DFT results

With r2SCAN+rVV10, we obtain for CsK2MgBr5 (Immm, #71) an effective mass of holes in the b direction of 0.68 mₑ and a mh* (∥ c) of 23 mₑ.
With r2SCAN+U, we obtain for RbMo(SO4)2 (P-3, #147) a basal-plane hole effective mass of 17 mₑ.
With r2SCAN+rVV10, we obtain for Tl2UGeSe4 (P2/m) an effective mass of holes in the b direction of 0.53 mₑ.
With r2SCAN+rVV10, we obtain for YInSeS (R3m, #160) a basal-plane hole effective mass of 0.60 mₑ and a mh* (∥ c) of 0.18 mₑ.
Calculations on C20H30Li2N2O12 (P-1) with r2SCAN+rVV10 yield an effective hole mass along a direction 6° from the a axis of 4.9 mₑ.
Calculations on Ca4AlTi3Si4O19F (P-1, #2) with r²SCAN yield a hole effective mass at 8° from [110] of 5.2 mₑ, a hole effective mass at 24° from [1−10] of 7.8 mₑ and a hole band mass in a direction inclined at 3° to [001] of 25 mₑ.
Calculations on BaY2PdSe4 (Cmcm, #63) with r2SCAN+rVV10 yield a mh* (∥ a) of 0.54 mₑ, a mh* (∥ c) of 1.2 mₑ and an effective mass of holes in the b direction of 6.9 mₑ.
With r2SCAN+U, we obtain for YVSbO6 (Cc, #9) an effective hole mass along a direction 8° from the a axis of 8.7 mₑ, an effective mass of holes in the b direction of 16 mₑ and a hole effective mass at 8° from the normal to the ab plane of 36 mₑ.
Calculations on Ba(O2)5 (P4/mcc, #124) with r2SCAN+rVV10 yield a basal-plane hole effective mass of 3.4 mₑ and a mh* (∥ c) of 4.6 mₑ.
With r2SCAN+rVV10, we obtain for FrLiZnPo2 (I-4m2, #119) a basal-plane hole effective mass of 0.56 mₑ and a mh* (∥ c) of 2.8 mₑ.
Calculations on LiCuGa2Se4 (I-42m, #121) with r²SCAN yield a basal-plane hole effective mass of 0.83 mₑ and a mh* (∥ c) of 1.1 mₑ.
With r²SCAN, we obtain for KZnUN3 (P21/m) a hole effective mass along [101] of 0.69 mₑ, an effective mass of holes in the b direction of 3.0 mₑ and a hole effective mass at 15° from [10−1] of 21 mₑ.